DFT results

| formula | symmetry | system | theory | density of states N(E) averaged over approximately E_F ± 0.2 eV [states/eV per atom] |
|---|---|---|---|---|
| SnSi4C3Ge2 (11-20) | R3m | t_film = 7.0 Å | GGA-PBEsol | 0.211 |